First-principles data

At the PBEsol level, the band of the bend of OH bonded to Si (mixed with the Si-O stretch of OH bonded to Si; motion of the slab's own bonds; the higher in wavenumber of 2 such; one mode per cell) at the reacting site before the step O-MoOCl3* + H → O-MoOCl2* + HCl (earlier: MoOCl4 binds at O-H and loses Cl as HCl) on α-cristobalite SiO$_{2}$(101) surface with 4.9 single silanol groups per nm² (slab model with a cell area of 1.6 nm²) (remark: not checked against measurements; rough, from few k-points) shows an infrared intensity (per cell, summed over both in-plane directions) of 100 km/mol. According to PBEsol, the band of the C-H stretch of CH bonded to two C and Hf (8 modes per cell) at the reacting site after the step Si-H* + Hf(MeCp)2Me(OMe) → Si-Hf(MeCp)2(OMe)* + CH4 on H–Si(100)(2×1) with one Si–H bond per dimer atom (slab model with a cell area of 1.2 nm²) (remark: not checked against measurements; the product may have lower forms) has an infrared intensity (per cell, field normal to the surface) of 1.7 km/mol.